VSeS (space group R-3m, rhombohedral), on the lattice of TaSeS by rMS-RPBEl -> net magnetization 0.35 μB/atom
Ni3Mg5O8 (space group R-3m, rhombohedral), spins parallel by WC -> net magnetization 0.38 μB/atom
Pd4NiCo (space group Amm2, orthorhombic) by r2SCAN -> net magnetization 0.72 μB/atom
V3TaTi2C4 (space group P-3m1, trigonal) by r²SCAN+rVV10 -> net magnetization 0.24 μB/atom
ZrCr4Se8 (space group P-3m1, trigonal), +1.5% biaxial strain in the (0001) plane by HSE06 -> net magnetization 0.91 μB/atom
vanadium diselenide (space group P63mc, hexagonal), on the lattice of TaSe2 by r²SCAN+D3(BJ) -> net magnetization 0.33 μB/atom
CrNa3O4 (space group I-42m, tetragonal) by TASK -> net magnetization 0.12 μB/atom
Fe2Pt (space group P-3m1), at 20 GPa by r²SCAN-L -> net magnetization 2.03 μB/atom
CoGa2S4 (space group I-4), spins up-up-down by PBEsol+SOC -> net magnetization 0.14 μB/atom
La3FeO6 (space group Cmc21) by PBE+U -> net magnetization 0.50 μB/atom
Co2BaGe (space group P63/mmc, hexagonal), at 3 GPa by LDA (remark: doubtful) -> net magnetization 0.22 μB/atom
hcp Ni (space group P63/mmc), +3% uniaxial strain along [0001] by r²SCAN-L -> net magnetization 0.65 μB/atom [expt.: unstrained Ni (Fm-3m): saturation moment per atom 0.6 μB (bulk value)]
Al5Ni4Co (space group P3m1, trigonal), at 8 GPa by LDA -> net magnetization 0.09 μB/atom
Ni9Mn2Hf (space group P4/mmm, tetragonal), +0.75% uniaxial strain along [100] by HSE06 -> net magnetization 1.04 μB/atom
MoCu2Br6 (space group R-3, rhombohedral), on the lattice of Cu2MoCl6 by LDA -> net magnetization 0.22 μB/atom
Zn4Co3Fe (space group P4/mmm, tetragonal), +3% biaxial strain in the (001) plane by PBEsol -> net magnetization 0.63 μB/atom
AlFe7 (space group I4/mmm, tetragonal), +1.2% biaxial strain in the (001) plane by LDA -> net magnetization 1.57 μB/atom
manganese(II) iodide (space group C2/m, monoclinic), on the lattice of MnAt2 by LDA -> net magnetization 0.00 μB/atom
Ni5Ru (space group Amm2, orthorhombic), +3.6% biaxial strain in the (010) plane by r2SCAN -> net magnetization 0.78 μB/atom
VCo3Pd2 (space group C2/m) by N12 (remark: doubtful) -> net magnetization 0.45 μB/atom
Ta2WVS8 (space group P3m1) by rev-vdW-DF2 (remark: doubtful) -> net magnetization 0.07 μB/atom
InCo2 (space group P63/mmc, hexagonal) by PBEsol -> net magnetization 0.74 μB/atom
Hf4CrC2N3 (space group I4mm) by HSE06 (remark: not the ground state) -> net magnetization 0.28 μB/atom
Ru2Ge (space group P63/mmc, hexagonal) by PBEsol -> net magnetization 0.26 μB/atom
LaFe2Ge (space group P63/mmc) by LDA -> net magnetization 0.55 μB/atom
Fe3CoS6 (space group R-3) by r2SCAN -> net magnetization 0.31 μB/atom
NaMoGa2F6 (space group Fm-3m) by sX-LDA -> net magnetization 0.30 μB/atom
Ni2PdPt2Co3 (space group Pmmm, orthorhombic), +2.4% uniaxial strain along [001] by MS1 -> net magnetization 1.08 μB/atom
V5CrFe4 (space group P4/mmm) by r2SCAN (remark: doubtful) -> net magnetization 0.27 μB/atom
HfZrVTe6 (space group R3) by HSE06+D3(BJ) -> net magnetization 0.17 μB/atom
WV3S4Te4 (space group P-6m2) by v2-sregTM -> net magnetization 0.25 μB/atom
Ni3Fe2Co2 (space group Cm, monoclinic), on the lattice of Co2Pd2Ni3 by r2SCAN -> net magnetization 1.70 μB/atom